Simulation summary

* tetragonal Ga$_2$Te$_5$ (No. 87), Mn$_{\mathrm{Te}}$ (4-fold site), 1 in every 20 substituted: r2SCAN+rVV10 substitutional energy -0.34 eV